First-principles data

Formula	Space group	Case	lab value	Functional	Remark	Result
hexagonal C2 Si1 Ti3	P6$_{3}$/mmc, No. 194	substitutional indium impurity at the silicon site (InSi), substituted fraction x = 1/8	-	DFT (PBE)	-	DOS within ~0.4 eV of E$_{F}$ 0.309 states/eV per atom
orthorhombic Ag1 Cr1 S4 Ti1	Imma, No. 74	-	-	MACE-MPA-0 (machine-learned potential)	-	formation enthalpy -0.8 eV per atom
orthorhombic ordered Hf$_{0.8}$Zr$_{0.2}$N	Immm, No. 71	(010) face, 9.1 Å slab	-	DFT (PBE)	-	mean nearest-neighbour (NN) spacing 2.192 angstrom; z$_{max}$ − z$_{min}$ of the slab's atomic positions 6.960 angstrom; minimum atomic pair distance r$_{min}$ 2.110 angstrom
GeSi2	P3m1	neutral Si-on-Ge antisite (site 2 of 4), 48-atom cell	-	DFT-LDA	-	average outward displacement of the defect's nearest neighbors -0.032 angstrom; largest host-atom relaxation distance 0.038 angstrom
rhombohedral Al3 As1 Ga1 Sb3	R3m, No. 160	-	-	HSE06@PBE	-	theoretical band gap 0.9 eV
monoclinic Al1 As2 B1	C2/m, No. 12	(110) face, 3.5 Å slab	-	DFT (PBE)	-	IP 4.8 eV
Ga1 P1	-	(110) face, 5.8 Å slab	electron affinity 3.45 eV (single crystal, (110) face, cleaved surface, approximate preliminary value, photoemission)	r2SCAN meta-GGA	-	E$_{vac}$ − E$_{CBM}$ 5.0 eV
IrO2	-	(100) film, about 11 Å thick, with Se for the outermost O	-	DFT (PBEsol)	-	DOS within ~0.2 eV of E$_{F}$ 0.679 states/eV per atom
Hf2Cd	I4/mmm	(001) surface, 13.7 Å film	-	DFT-LDA	doubtful: it includes the strain energy of another functional's geometry	surface energy 2.7 J/m2
monoclinic Al5 As2 P1 Sb2	C2, No. 5	-	-	MACE-MPA-0 (machine-learned potential)	-	G$_{Hill}$ 32.35 GPa; E$_{Hill}$ 83.84 GPa; largest normal-mode wavenumber at the simulation cell's Brillouin-zone center 374.1 cm⁻¹; ΔE$_{mix}$ vs. C2 Al$_{5}$As$_{3}$Sb$_{2}$ and C2 Al$_{5}$P$_{3}$Sb$_{2}$ 0.764 meV/atom
monoclinic Al1 Ga1 In2 Sb4	Cm, No. 8	(010) face, 9.1 Å slab	-	PBEsol0	-	IP 5.4 eV
Li3Bi	P63/mmc	(10-10) surface, 8.3 Å film	-	HSE06 hybrid DFT	-	E$_{vac}$ − E$_{CBM}$ 3.4 eV
Rh	Fm-3m	neutral Rh vacancy, 27-atom cell	-	DFT (PBEsol)	-	DOS within ~0.4 eV of E$_{F}$ 1.430 states/eV per atom
tetragonal O2 Pb1 Sn1	P4/nmm, No. 129	atomically thin sheet, 1 ML	-	PBE0@PBE	doubtful	IP 5.4 eV
rhombohedral Au2 In3 Sn1	R3m, No. 160	(11$\bar{2}$0) face, 9.3 Å slab	-	DFT (PBEsol)	-	work function Φ 4.4 eV
MgZn4SSe4	R3m	(11-20) surface, 4.0 Å film	-	HSE06 hybrid DFT	-	theoretical min. direct gap 3.525 eV